We ran GGA-PBEsol on Pd₄Cu₃Ga₂ (P-3m1, trigonal) and found that its incompressibility is 179 GPa.
We ran GGA-PBEsol on BaAuZnIn (R3m) and found that its incompressibility is 48 GPa.
When CsRbKCdF₅ (Imm2, orthorhombic) is calculated with GGA-PBEsol, the incompressibility is 36 GPa.
We ran PET-OMat-S (machine-learned potential) on MgScCu₂ (P6₃/mmc, hexagonal) and found that its incompressibility is 77 GPa.